r2SCAN gives the (10-12) surface of Mo2GeAs (space group P-6m2) a surface energy of 1.87 J/m².
PBEsol gives the (102) surface of orthorhombic Ho-Sc-Mg compound HoScMg (space group No. 62) a surface energy of 1.15 J/m².
r2SCAN predicts that the (100) surface of cubic Nd3Au3As4 (neodymium gold arsenide) (space group No. 220) (remark: perhaps lowered by a distortion) has a surface energy of 0.98 J/m².
r2SCAN predicts that the (20-21) surface of WC-type chromium monocarbide (spin-paired calculation) has a surface energy of 3.64 J/m².
r2SCAN gives the (112) surface of Sr2MgTeO6 (space group I4/m) a surface energy of 1.43 J/m².
r2SCAN predicts that the (10-10) surface of SiBCP (space group P3m1) (remark: may be polar) has a surface energy of 2.31 J/m².
r2SCAN predicts that the (101) surface of monoclinic Re2CrCaNa2B6P12 (space group No. 8) (spin-paired calculation) (remark: may be polar) has a surface energy of 1.55 J/m².
r2SCAN predicts that the (101) surface of gamma-tungstia (remark: perhaps lowered by a distortion) has a surface energy of 1.46 J/m².
r2SCAN gives the (110) surface of orthorhombic BeBaSiSe4 (space group No. 40) a surface energy of 0.29 J/m².
r2SCAN predicts that the (110) surface of tetragonal Ti-Mo-Cu compound Ti2MoCu (space group No. 123) has a surface energy of 2.18 J/m².
r2SCAN+rVV10 gives the (111) surface of Tl2SrTe2 (space group P4/nmm) a surface energy of 0.32 J/m².
r2SCAN gives the (100) surface of cubic Ca3SbO (space group No. 221) a surface energy of 0.25 J/m².